Calculated properties

With MVS, we obtain for the (110) surface plane of TiNbPdZn in P4mm (d<sub>slab</sub> = 7.9 Å) a workfunction of 4.1 eV.
With DFT (r2SCAN), we obtain for the (11-20) surface plane of Sc<sub>2</sub>SbSe in P-6m2 (d<sub>slab</sub> = 9.8 Å) a D(E) averaged from about 0.2 eV below to about 0.2 eV above E<sub>F</sub> of 0.476 states/eV per atom.
With SevenNet-0 (machine-learned potential), we obtain for CuAu<sub>2</sub>Sn<sub>4</sub> in P-1 a V/N of 23 Å^3/atom.
With hybrid DFT (HSE06), we obtain for the (101) surface plane of V<sub>5</sub>RhPt<sub>4</sub> in P4/mmm (d<sub>slab</sub> = 10.6 Å) a workfunction of 4.4 eV.